First-principles data

Task: estimate the r²SCAN result for tetragonal Ba2BiNbO6 in I4/m.
Answer: lattice constant a 6.028 Å, lattice constant c 8.677 Å, crystal density 7.084 g/cm3 and average nearest-neighbor distance 2.188 Å

Q: What does PBEsol give for monoclinic Ru4Cu3Al3 in C2/m?
A: The calculated energy band gap is 0.00 eV.

Task: estimate the PBE+U result for SrCoB3O7 in Cmme.
Answer: enthalpy of formation -2.69 eV atom⁻¹

Task: estimate the WC result for a nanosheet of PdBr2.
Answer: D(E) averaged from about 0.2 eV below to about 0.2 eV above E_F 1.979 states/eV per atom

Q: What does LDA give for monoclinic Hg7SeSTe5 in Cm (+1.5% (001) biaxial strain, out-of-plane dimension fixed)?
A: The average nearest-neighbor distance is 2.710 Å, the shortest Te–X distance (X in the first shell) is 2.792 Å and the longest Te bond length in the first coordination shell is 2.834 Å.

Q: What does PBEsol give for monoclinic FeCo2Ni in C2/m?
A: The cell volume per atom is 10.7 Å³ per atom.

Q: What does HSE06 give for rhombohedral InCrO3 in R3c (+2% equibiaxial strain in (10-10))?
A: The net magnetic moment μ is 0.60 μB/atom.

Task: estimate the LDA result for monoclinic ordered GeS0.25Se0.75 in P21.
Answer: calculated minimum direct band gap 0.908 eV

Q: What does PBEsol give for cubic LiIrAl2 in Fm-3m?
A: The D(E) averaged from about 0.2 eV below to about 0.2 eV above E_F is 0.388 states/eV per atom and the average v_F is 7.792 10⁵ m/s.

Q: What does PBEsol give for NbN in Fm-3m?
A: The enthalpy of formation is -1.20 eV atom⁻¹.
As measured, NbN (phase not stated) has a formation enthalpy of -59 kcal/mol, or -1.28 eV/atom (298 K).

Task: estimate the r²SCAN result for monoclinic LuInAl2O6 in Cm.
Answer: calculated energy band gap 3.85 eV

Task: estimate the SevenNet-l3i5 (machine-learned potential) result for CoAl3 in Pm-3m (-1.2% uniaxial strain along [111]).
Answer: energy difference ΔE with respect to the unstrained lattice 0.834 meV atom⁻¹ and uniaxial stress (tension positive) -1.651 GPa

Task: estimate the MS2 result for rock-salt SiC (remark: doubtful: it includes the strain energy of another functional's geometry).
Answer: ΔE (vs. Cm phase) -121.2 meV atom⁻¹

Task: estimate the PBE result for tetragonal CoFeNi2 in P4mm (-1% axial strain in the [001] direction).
Answer: cell volume per atom 11.1 Å³ per atom

Task: estimate the rev-vdW-DF2 result for rhombohedral TaWMoN3 in R3.
Answer: cell volume per atom 10.4 Å³ per atom

Q: What does r²SCAN give for cubic Cs2InBiF6 in Fm-3m?
A: The hole eff. mass (directional harmonic avg.) is 0.341 m0.